Calculated properties

1. Ga₃LaNi₂ (101̄0) (#191), non-spin-polarized: r²SCAN surface formation energy 1.12 J m⁻²
2. Cu₂K₂Te₄Zr (#42): DD-r2SCANH with spin-orbit coupling calculated band-gap energy 1.53 eV
3. C₂GaHf₄ (130) (#63): r²SCAN (remark: on (130), O next to Hf, H to C) energy of dissociatively adsorbed H₂O with adjacent fragments, using the r²SCAN functional -2.79 eV
4. Ba₃LiO₉Ru₂ (#63), neutral oxygen monovacancy: r²SCAN M_tot(with vacancy) − M_tot(pristine) 0.06 Bohr magnetons
5. FeNa₄O₄ (#2): r2SCAN+rVV10 mass density 3.04 g/cm^3, energy relative to competing phases -28 meV atom⁻¹, crystal binding energy relative to isolated atoms 3.99 eV atom⁻¹
6. AlSbTi₆ (111) (#200): r²SCAN E_vac − EF 3.67 eV
7. scheelite-type AsO₄Pr (001): the study of adsorption in HSE06 (starting from r2SCAN's structures) Ead of H using HSE06 0.89 eV
8. EuOs₂P₂ (#139): r²SCAN elongation of the crystal's equilibrium form 1, Wulff shape flatness 1.87, area fraction of the dominant facet family in the Wulff shape 22 %, ⟨γ⟩_Wulff 1.39 J m⁻², 5 nm particle formation energy -0.585 eV atom⁻¹, sphericity of the Wulff shape 0.90
9. Al₅CuZr₂ (#55): r²SCAN elongation of the crystal's equilibrium form 1, Wulff shape flatness 1.01, area fraction of the dominant facet family in the Wulff shape 23 %, ⟨γ⟩_Wulff 1.82 J m⁻², 5 nm particle formation energy -0.291 eV atom⁻¹, sphericity of the Wulff shape 0.95
10. Co₂Fe₃ (011̄8) (#166): r²SCAN surface formation energy 2.74 J m⁻²
11. AlGa₂InO₆ (#15): HSE06 calculated min. direct gap 3.93 eV, calculated band-gap energy (incl. SOC) 3.89 eV
12. Cu₂In₂S₅Zn (#20): HSE06 calculated min. direct gap 1.48 eV, calculated band-gap energy (incl. SOC) 1.48 eV
13. Ag₃LiPd (#107): r2SCAN+rVV10 modulus of rigidity 29 GPa, tensile modulus 78 GPa
14. PbY4Ti3O14 (R-3m), (0001) surface: r²SCAN (remark: may be polar) surface formation energy 1.27 J m⁻²
15. AgInSe₄Si (#82): r²SCAN hydrogenic donor binding energy 30.1 meV, aB* of a hydrogen-like donor 24.3 Å, static relative permittivity εr screening a point charge 9.9
16. BaMn₃O₆ (001) (#5): RPBE RPBE adsorption energy of CO -0.69 eV
17. InS₃Sm (#26): r²SCAN compression modulus 74 GPa
18. Cu₂HgS₄Sn (#121): HSE06 formation enthalpy -0.41 eV atom⁻¹
19. Bi₃S₆Si (#36): r2SCAN+rVV10 compression modulus 50 GPa
20. BCu₂GaSe₄ (#82): HSE06 calculated min. direct gap 2.11 eV
21. AgPd3S4 (P42/m), (101) surface: r²SCAN E_vac − EF 5.48 eV
22. HHf₆N₅ (#12), non-spin-polarized: r²SCAN mass density 13.67 g/cm^3, crystal binding energy relative to isolated atoms 6.98 eV atom⁻¹, total DOS at the Fermi energy 0.331 per eV per atom
23. HoNi₉U₂ (#166): r²SCAN modulus of rigidity 66 GPa, tensile modulus 174 GPa
24. GeRu₂Ta (100) (#139): r2SCAN+rVV10 surface formation energy 1.55 J m⁻²
25. CGaHf₂ (#194): PBEsol magnetic moment per atom 0.00 μB per atom
26. GeZr₃ (100) (#86): r²SCAN surface formation energy 1.86 J m⁻²
27. Co₃ScTi₂ (#123): r2SCAN+rVV10 V/N 13.9 Å^3/atom
28. Ag₂BaF₄ (#88): r²SCAN calculated band-gap energy 2.07 eV
29. MgHg2Cd2Te5 (I-4m2): r²SCAN mass density 6.11 g/cm^3, energy relative to competing phases 4 meV atom⁻¹, crystal binding energy relative to isolated atoms 2.13 eV atom⁻¹
30. LaNi₃Rh₂ (#65): r²SCAN compression modulus 169 GPa
31. FePTa₄ (#124): r²SCAN formation enthalpy -0.38 eV atom⁻¹
32. Hf4Mn2In5 (P2/m): r²SCAN compression modulus 92 GPa